First-principles data

(101) surface of α-cristobalite SiO₂ with a single-silanol density of 4.9 nm⁻², Hf atom (in C6H16HfN2; bonded to 2 N, and to 2 O of the surface) of the adsorbed product of the step O-H* + O-Hf(NEtMe)3* → (O)2Hf(NEtMe)2* + HNEtMe (earlier: Hf(NEtMe)4 binds at O-H and loses NEtMe as HNEtMe), adsorbed at an areal density of 0.61/nm² by r2SCAN+rVV10 (remark: the product may have lower forms) -> d_min(Hf–N) 2.01 angstrom, longest Hf–N bond length 2.07 angstrom, distance from Hf to the nearest surface O atom 1.95 angstrom, longest Hf–O bond length to the surface 1.96 angstrom, vertical distance above the highest heavy atom of the adsorbate-free surface 0.8 angstrom